[rVV10] C10H4Br2N4S4 (P21/c, no. 14), at 3 GPa (remark: doubtful): harmonic average of the effective mass of holes over crystal directions = 1.098 m₀
[PBEsol] GaAl7As8 (Pmm2, no. 25): harmonic average of the effective mass of holes over crystal directions = 0.210 m₀
[r²SCAN] Ta3W2Nb3 (Imm2), at 8 GPa: unit-cell parameter a = 3.216 Å, lattice constant b = 4.595 Å, c = 18.21 Å, mass density = 14.67 g/cm3, ⟨d_NN⟩ = 2.765 Å, shortest Ta nearest-neighbour distance = 2.787 Å
[WC] Zn2VSe4 (I-4, no. 82), +2.4% equibiaxial strain in (001): net magnetization = 0.14 Bohr magnetons per atom
[PBEsol] ZrRuFeAl (F-43m): lowest zone-center optical phonon frequency (negative if imaginary) = 192.2 1/cm
[HISS] WNi2 (C2/m, no. 12): calculated E_gap = 0.00 eV
[PBEsol] Hg2CdO3 (Cmc21, no. 36): mass density = 9.079 g/cm3, ⟨d_NN⟩ = 2.200 Å, unit-cell parameter a = 11.14 Å, lattice constant b = 6.486 Å, average nearest-neighbor distance at the 4-coordinate Cd site = 2.193 Å
[r²SCAN+D3(BJ)] C8H4As2 (P21/c, no. 14), at 4 GPa: electron effective mass m* = 0.57 m₀
[HSE06] Hf3Co2Ni2Si5 (Pmm2, no. 25), at 12 GPa: electronic density of states near the Fermi level (within about 0.4 eV) = 0.355 states/eV per atom
[MS-PBEl] RhCu2Al4 (Cmmm), -1% biaxial strain in the (001) plane: electronic density of states near the Fermi level (within about 0.2 eV) = 0.242 states/eV per atom
[rev-vdW-DF2] CaCoNi3O8 (R-3m, no. 166): electronic density of states near the Fermi level (within about 0.4 eV) = 0.585 states/eV per atom, DOS spin polarization near E_F = 30.35 %, highest spin moment of any atom = 0.207 μ_B
[MS-PBEl] RuCo2Ni2Si10 (R3m, no. 160), -3.6% equibiaxial strain in (0001): calculated E_gap = 0.00 eV
[r²SCAN+rVV10] Cr3MnSe8 (R-3m), -4.5% biaxial strain in the (0001) plane: net magnetization = 0.81 Bohr magnetons per atom
[TASK] CoPdAs (P4/nmm, no. 129): electronic density of states near the Fermi level (within about 0.2 eV) = 0.203 states/eV per atom
[PET-OMat-S (machine-learned potential)] LaPdInGa2 (Imm2, no. 44): volume = 22.1 A^3/atom
[r²SCAN] AlGa3AsSb3 (P3m1, no. 156), -1% equibiaxial strain in (0001): unit-cell parameter a = 4.212 Å, c = 14.10 Å, mass density = 5.184 g/cm3, ⟨d_NN⟩ = 2.570 Å, shortest Sb nearest-neighbour distance = 2.610 Å, longest Sb–X distance (X = first-shell neighbor) = 2.675 Å